Calculations on the (11-20) surface of MgYPd4Sn2 (R-3m) (4.6 Å film) with DFT (PBEsol) yield a computed band gap of 0.00 eV. Calculations on a sheet of W2S3Te (C2/m) (1 layer) with HISS yield a computed band gap of 2.16 eV. Calculations on the (010) surface of TiSi3C4 (Cm) (4.7 Å film) with HSEsol yield a computed band gap of 0.83 eV. With DFT (PBEsol), we obtain for V<sub>5</sub>Si (Cmmm, orthorhombic) a computed band gap of 0.00 eV. Calculations on the (10-11) surface of Rh<sub>2</sub>ZnSn<sub>4</sub> (R-3m, rhombohedral) (11.1 Å film) with HSE06 hybrid DFT yield a computed band gap of 0.00 eV. Calculations on a (101) film of Ta3WRu2 (about 9 Å thick ({310} on the underlying cubic axes)) with HSE06 hybrid DFT yield a computed band gap of 0.00 eV. With HISS, we obtain for Bi<sub>2</sub>SSe<sub>2</sub> (Pnma, orthorhombic) a computed band gap of 1.86 eV. With DFT (PBEsol), we obtain for the (100) surface of HfZrAg (I4mm) (6.4 Å film) a computed band gap of 0.00 eV. With vdW-DF3-opt2, we obtain for the (110) surface of SrCa2Zn3 (P4/mmm) (7.8 Å film) a computed band gap of 0.00 eV. Calculations on the (001) surface of Y<sub>2</sub>Al<sub>3</sub>Si<sub>2</sub> (C2/m, monoclinic) (12.9 Å film) with HSE06 hybrid DFT yield a computed band gap of 0.00 eV. Calculations on the (11-20) surface of FrLuS<sub>2</sub> (R-3m, rhombohedral) (9.9 Å film) with HSE06 hybrid DFT yield a computed band gap of 2.85 eV. Calculations on Nb<sub>4</sub>SiBi<sub>2</sub> (I4/mcm, tetragonal) with HSE12s yield a computed band gap of 0.00 eV.